DFT results

Calculations on Gd3MnI3 in P21/m with DFT-PBE yield a total magnetic moment per atom of 0.00 μB per atom.
Calculations on double perovskite barium magnesium tungstate with DFT-HSE06 yield a total magnetic moment per atom of 0.00 μB per atom.
Calculations on Au₇Rb₂ in P3̄m1, #164 with DFT-r2SCAN yield a total magnetic moment per atom of 0.00 μB per atom.
With DFT-r2SCAN, we obtain for Zn₂Ni₆B in P3̄m1, #164 a total magnetic moment per atom of 0.00 μB per atom.